Calculated properties

| crystal | symmetry | case | functional | remark | result |
|---|---|---|---|---|---|
| C1 N2 Ti9 Zn3 | P-3m1, #164 | - | HSE06 | doubtful: it includes the strain energy of another functional's geometry | Ti3ZnN–Ti3ZnC mixing energy (Pm-3m endmembers as reference) -1.208 meV/atom |
| Cd2SiO4 | Fddd | (001) surface, 11.8 Å film | MS-B86bl | doubtful: it includes the strain energy of another functional's geometry | specific surface energy 0.67 J/m2 |